Compound & Space group & System & Functional & Remark & Result \\
\hline
bare θ-TaN(0001), ending in Ta & - & C atom (in CH2; bonded to 2 H, and to 3 Ta of the surface) of reacted SiMe3(NMe2) (split into C4H12NSi (on Ta), CH2 (on Ta) and H (on Ta)), adsorption density 1.12 nm⁻² & r2SCAN on r2SCAN+rVV10 geometries & the surface is metastable, as it has a lower form; other products may be lower & Bader charge of C (ground state) -1.03 e; Bader charge of C (with the core hole, counting its charge) -1.43 e; adsorbate's gain of Bader electrons with the core hole (which overstates the charge transfer) 0.79 \\
surface step CH2NC* → CH2* + CN* on silicon/titanium-terminated C54-TiSi2(131), cell axes a < b < c & - & - & r2SCAN+rVV10//rev-vdW-DF2 & not checked against measurements & reaction energy (each species adsorbed separately) -0.95 eV \\
α-quartz SiO2(0001) with 9.7 geminal silanols per nm² & - & band of the symmetric C-H stretch of CH3 bonded to Si (3 modes per cell) at the reacting site after the step O-H* + SiMe3(NMe2) → O-SiMe3* + HNMe2, 1.4 nm² cell & DFT-PBEsol & not checked against measurements; the product may have lower forms; rough, from few k-points & infrared intensity (per cell, summed over both in-plane directions) 2.4 km/mol \\
La2O3 (0001) (hexagonal, hydroxylated, 10.0 OH/nm²) & - & reaction O-ZrCl3* + H2O → O-ZrCl2(OH)* + HCl (co-reactant's ligand exchange; following O-H* + ZrCl4 → O-ZrCl3* + HCl; the grafted Zr is bonded to one O and two OH of the surface), 1.20 nm² slab cell & transition-state theory on r2SCAN+rVV10 & this method missed its lab check on barriers; the barrier may be largely the molecule's release from another site; the products lie above the transition state & log10 of the rate of crossing the barrier in s⁻¹ (from the gas at 1 Torr, per free site, 200 °C) 2.2; log10 of the rate of crossing the barrier in s⁻¹ (from the gas at 1 Torr, per free site, 300 °C) 2.4; log10 of the rate of crossing the barrier in s⁻¹ (from the gas at 1 Torr, per free site, 400 °C) 2.6; log10 of the rate constant of crossing the barrier in s⁻¹ (from the adsorbed state, 100 °C) 0.5; log10 of the rate constant of crossing the barrier in s⁻¹ (from the adsorbed state, 200 °C) 3.3; log10 of the rate constant of crossing the barrier in s⁻¹ (from the adsorbed state, 300 °C) 5.2 \\
bare Si(100), with buckled dimers (p(2×2)) & - & band of the antisymmetric Hf-Cl stretch of Cl bonded to Hf (mixed with the motion of the slab's own bonds; one mode per cell) at the reacting site after the step HfCl3* → HfCl2* + Cl* (earlier: HfCl4 dissociates at its bond to Cl), 1.2 nm² cell & r2SCAN+rVV10 & not checked against measurements; the product may have lower forms; less sure, as it couples to atoms that were held & infrared intensity (per cell, field normal to the surface) 6.6 km/mol \\
Pd (palladium) & Fm-3m & bound vacancy–argon pair, argon with 12 Pd in its first coordination shell & r2SCAN+rVV10 on rescaled r2SCAN geometries & not checked against measurements; run without spin, though r2SCAN would give the crystal moments; the small cell strains the interstitial, raising its energy & binding energy of interstitial Ar to the vacancy (positive if they attract, without zero-point energy) 5.31 eV; binding energy of interstitial Ar to the vacancy (positive if they attract, with zero-point energy from r2SCAN) 5.31 eV \\
an extra Sn atom in phosphosilicate glass with one P to eight Si & - & mean over cells' lowest sites & HSE06 on r2SCAN geometries & not checked against measurements; the glass is a bond-switching model; charge or spin leaves the guest in some cells; inside a band & transition level above valence band (+3/+2) -0.38 eV \\
reaction Ru(Me-amd)2(CO)2* → Ru(Me-amd)2(CO)* + CO* on Ru/Si-terminated CsCl-type RuSi(110) & - & Me-amd: N,N'-dimethylacetamidinate & optB88-vdW//rev-vdW-DF2 & this method puts whole depositions too far uphill & reaction energy (each species adsorbed separately) -2.39 eV \\